First-principles data

Formula & System & Method & Remark & Result \\
\hline
Si(111)-2×2 with adatoms plus rest atoms, clean & surface Si atom (bonded to 4 Si; 1.0 Å below the adsorbate-free surface's top heavy atom) beside reacted AlMe2Cl (split into CH3AlCl (on Si) and CH3 (on Si)), surface coverage 0.65 nm⁻² & r2SCAN+rVV10 & the real surface's full reconstruction is left out; other products may be lower & shortest bond length Si-Si 2.38 Å; longest bond length Si-Si 2.56 Å \\
bare C54-TiSi2(001) & surface Si atom (bonded to 2 Si and 3 Ti, and to O and C of the adsorbate; level with the adsorbate-free surface's top heavy atom; one of 2 alike) beside intact adsorbed Mo(CO)6, coverage 0.64 per nm² & r2SCAN+rVV10 & the thin slab distorts; the surface is metastable, as it has a lower form; at best metastable, as a reacted form is lower & shortest bond length Si-Si 2.46 Å; longest bond length Si-Si 2.55 Å; shortest bond length Si-Ti 2.61 Å; longest bond length Si-Ti 2.69 Å; bond length Si-O (to the adsorbate) 1.77 Å; bond length Si-C (to the adsorbate) 2.07 Å \\